DFT results

Compound, Space group, Case, Functional, Remark, Result
cubic GaAs, F-43m, "As-site S in the core of the 30° As-core Shockley partial, Burgers vector 1/6⟨112⟩, line along ⟨110⟩, glide plane (111), core structure: glide set, with its core atoms paired along the line, one defect per 16.0 Å of line", DFT-r2SCAN, "this method missed its lab check in Si; includes the potential of a charged line, which depends on the cell", "binding energy to the dislocation (positive if they attract, Fermi level at mid-gap, charge -1 at the core and +1 in the bulk) 0.91 eV; binding energy to the dislocation (positive if they attract, charge +1) 0.10 eV"
β-Si3N4, P63/m, "interstitial Fe, charge 0, spin 1, about S6 symmetry, nucleus: Si with 4 N at 1.73 to 1.74 Å, 5.76 Å from the atom with the most spin, mean of 6 alike", DFT-HSE06, the isotropic part lacks core polarization, isotropic ²⁹Si hyperfine coupling a 0.41 MHz; axial ²⁹Si hyperfine coupling b (A∥ = a + 2b) -0.09 MHz
amorphous In-Ga-Zn oxide (In:Ga:Zn = 10:1:1), -, "O atom (bonded to 2 In and 1 Zn at 1.93 to 2.08 Å), defect-free, quenched sample 4", r²SCAN with semicore states, such values missed their lab check; a learned potential made the glass, quadrupole coupling C_Q of ¹⁷O 4.76 MHz
bare Si0.5Ge0.5(100) slab whose surface dimers are buckled with p(2×2) periodicity, -, "Ge2H6 adsorbed, A = 1.22 nm², P = 10 Pa", transition-state theory on rev-vdW-DF2//r²SCAN+rVV10, not checked against measurements; one random arrangement of the alloy, "log10 of the equilibrium fractional coverage by the intact molecule, ignoring reactions (250 °C) -7.0"
reaction BC* → B* + C* on Si-terminated MnP-type RhSi(011) (axes b < a < c), -, -, harmonic transition-state theory on RPBE//rev-vdW-DF2, "only an estimate, as no saddle converged", "log10 of the forward rate constant in s⁻¹ (200 °C) -6.0; log10 of the forward rate constant in s⁻¹ (300 °C) -2.7; log10 of the forward rate constant in s⁻¹ (400 °C) -0.3; log10 of the backward rate constant in s⁻¹ (300 °C, per site at unit coverages) 6.3"
bare wurtzite ZnO(10-10), -, "ligand transfer O* + BF3 → O-BF2* + F*, which hands F to a top Zn atom (originally bonded to 3 O), 1.34 nm² cell", rev-vdW-DF2//r²SCAN+rVV10, not checked against measurements, adsorption energy before reaction (negative if bound) -1.57 eV; reaction energy (from the separated reactants to the product) -1.23 eV
zinc-blende AlP, F-43m, As_{i} center, DFT-r2SCAN, the spin is unsure; a lower state may be missing; the guest may have taken a host atom's site, unpaired electrons (charge +3) 0.0
AsH3 adsorbed on a clean amorphous InGaZnO4 surface, -, associative (non-dissociative) adsorption at 0.86 nm⁻², r²SCAN+rVV10, "one small patch, and a learned potential made the glass", deformation energy of the surface 0.24 eV; deformation energy of the adsorbate 0.10 eV; interaction energy of the deformed adsorbate and surface -1.34 eV; nonlocal dispersion term of the adsorption energy -0.17 eV; zero-point energy change on adsorption 0.07 eV; highest harmonic wavenumber of the adsorbate 2312 cm-1
"hydroxylated β-Ga2O3(010) slab with initial terminal and bridging OH densities of 5.8 and 5.8 nm⁻², respectively, and Br in place of 0.7 OH per nm²", -, 1.37 nm² supercell, r²SCAN+rVV10, -, number of broken back bonds in the cell 0.0
transition state 2 for aqueous-phase rupture of the Ge–O bond by F⁻ in a GeCl2(OH)-OGeH3 cluster representing GeO2, -, "3 further explicit waters, etchant at 1 mol/L, associative path; at this point: Ge-O forms", ωB97M-V/SMD//B3LYP-D4, -, Ge-O Wiberg bond order (bond to the leaving group) 0.71; intrinsic atomic orbital charge on the central Ge 1.47 e; intrinsic atomic orbital charge on the leaving O -0.90 e; Ge-O Wiberg bond order (forming bond) 0.09
vacuum-separated HfO2 (001) slab containing 6 cation planes and constructed from the non-centrosymmetric orthorhombic structure (space group Pca2_1), -, "polar direction c, 1×2 lateral cell, positive face capped with 2 OH⁻ and negative face with 2 H⁺, 2 Lu atoms on the Hf sublattice and 1 vacant O site per 52 Å² cell, dopants confined to the outermost cation layer of the positive-polarity face", one-shot HSE06 on r²SCAN+rVV10 orbitals and geometries, not checked against measurements; includes a lasting rearrangement of the host; sensitive to the arrangement of H; the k-mesh can miss a band edge; 4f levels left out, ionisation energy (polarization's positive face) 7.38 eV; ionisation energy (polarization's negative face) 6.40 eV; electron affinity (polarization's positive face) 2.31 eV; electron affinity (polarization's negative face) 1.33 eV; calculated band gap (counting any surface states) 5.07 eV
amorphous Ta2O5 surface with an OH density of 4.7 nm⁻², -, "reaction MoOF4 → MoOF3* + F*, A = 1.27 nm², P = 10 Pa", transition-state theory on r²SCAN+rVV10, this method missed its lab check on sticking probabilities; includes a surface proton's move; one patch of a glass that a learned potential made; the slab has a lower form; with estimated vibrations, log10 of the prefactor of the reaction from the adsorbed state in s⁻¹ (250 °C) 12.2; log10 of the rate constant of the reaction from the adsorbed state in s⁻¹ (250 °C) 7.2